{"formula": "F-Si(100) surface (2×1, 1 F on each dimer atom)", "case": "etch step F2(g) → F (on a further Si and a further Si) + F (on a further Si), with the surface's Si-Si parted (the first reaction of F2 near the Si-O back bond of (*O)2(*SiF)SiF; O inserted in two of its back bonds), 1.18 nm² supercell", "xc": "r²SCAN+rVV10", "remark": "the saddle may be that of another motion", "TS bond distance of the F–F bond cleaved in the reaction [Å]": 1.41}